Formula	Space group	System	Method	Remark	Result
TiHf₃Se₄Te₄	No. 156	neutral missing tellurium atom (v(Te)) (site 1 of 4), 36 atoms/cell	BEEF-vdW	-	density of states within about 0.4 eV of the Fermi level 0.403 states/eV per atom
Ir₃ScB₂	No. 191	substitutional magnesium impurity at the scandium site (Mg(Sc)), dopant: Mg, 16.7%	HSE06	doubtful: the cell's symmetry or starting geometry may have kept it from a lower structure	density of states within about 0.4 eV of the Fermi level 0.145 states/eV per atom
Ir₃Ti₄	No. 2	-	optB88-vdW	-	density of states within about 0.4 eV of the Fermi level 0.870 states/eV per atom
6R-TaSe₂	-	substitutional aluminum impurity at the tantalum site (Al(Ta)) (site 1 of 2), 1-in-8 replacement	SOGGA	doubtful: the cells may differ in a second way, such as a distortion that only some of them made, so their differences needn't come from the stated change	density of states within about 0.4 eV of the Fermi level 0.469 states/eV per atom
CoAg2Cu	P3m1	Pd substituting for Cu (next to 3 Ag and 9 Cu), 16.7% Pd	PBEsol	-	density of states within about 0.4 eV of the Fermi level 0.610 states/eV per atom; spin polarisation near the Fermi level -49.14 %; net spin moment of the cell 10.22 μB; largest spin moment on one atom 1.789 μB
MgZr5In6	P-1	neutral In interstitial, 24-atom cell	SCAN+rVV10	-	density of states within about 0.4 eV of the Fermi level 0.504 states/eV per atom
sudovikovite (PtSe₂)	-	substitutional beryllium impurity at the platinum site (Be(Pt)), 1-in-9 replacement	HSE06+D3(BJ)	-	density of states within about 0.4 eV of the Fermi level 0.186 states/eV per atom
Nb₃ZrC₃	No. 160	neutral missing niobium atom (v(Nb)) (site 3 of 3), 28 atoms/cell	HSE06	-	density of states within about 0.4 eV of the Fermi level 0.410 states/eV per atom
Ti3Ir	Immm	-	HSE06	-	density of states within about 0.4 eV of the Fermi level 0.722 states/eV per atom
Al₂Mo₅W	No. 115	substitutional manganese impurity at the tungsten site (Mn(W)), 1-in-4 replacement	LDA	-	density of states within about 0.4 eV of the Fermi level 0.483 states/eV per atom
Ir₂FeTi₃	No. 123	-	LDA	-	density of states within about 0.4 eV of the Fermi level 0.855 states/eV per atom
Al₅CoY	No. 123	substitutional iron impurity at the cobalt site (Fe(Co)), dopant: Fe, 16.7%	PBEsol	-	density of states within about 0.4 eV of the Fermi level 0.323 states/eV per atom